Computed values

Within PBEsol on HSE06 geometries, a Hg atom occupying a Sn lattice site (Hg_Sn) in tetragonal rutile tin dioxide (charge -1, spin 1/2, about C2h symmetry, nucleus: Sn with 6 O at 1.97 to 2.08 Å, 3.22 Å from the atom with the most spin, mean of 2 alike) (remark: the isotropic part lacks core polarization) is found to have a Fermi contact term of the ¹¹⁹Sn hyperfine interaction of 45.7 MHz and an anisotropic ¹¹⁹Sn hyperfine coupling constant b (A∥ = a + 2b) of -1.10 MHz.